[r²SCAN+rVV10] freestanding (0001)-oriented film of wurtzite AlN (P63mc, 7 cation layers thick), 2×2 cell (33 Å²), OH⁻ on the +P face and H⁺ on the −P face, 3 each, 1 La-for-Al substitution(s) in the outermost cation layer at the +P surface (remark: not checked against measurements; includes a lasting rearrangement of the host): average bond-vector distortion on doping, cation layer 1 counted from the P⁺ face = 0.89 Å, average bond-vector distortion on doping, cation layer 2 counted from the P⁺ face = 0.06 Å, average bond-vector distortion on doping, cation layer 3 counted from the P⁺ face = 0.02 Å, average bond-vector distortion on doping, cation layer 4 counted from the P⁺ face = 0.00 Å, average bond-vector distortion on doping, cation layer 5 counted from the P⁺ face = 0.00 Å, average bond-vector distortion on doping, cation layer 6 counted from the P⁺ face = 0.00 Å
[r²SCAN on HSE06 geometries] 4H-SiC, Ga_Si–Cl_C, 4H polytype, charge -1, spin 1/2, on the hexagonal site of C and the hexagonal site of Si, about C1 symmetry, nucleus: Cl with 2 Si at 2.15 to 2.45 Å and 1 Ga at 2.32 Å, part of the defect, 2.45 Å from the atom with the most spin: ³⁵Cl NQCC = -17.2 MHz, Voronoi spin population of the atom = 0.018 electrons